DFT results

[HSE06] interstitial F in amorphous InGaZnO4 (cooled at 270 K/ps), at a site where it rests at charge -1 as a fluoride ion, with F bonded to Ga at 1.97 Å, Ga at 2.03 Å, Fermi level at the conduction band minimum, against ½F2 (remark: a learned potential made the glass; not checked against measurements; one site in one model): formation energy (charge -1) = -3.47 eV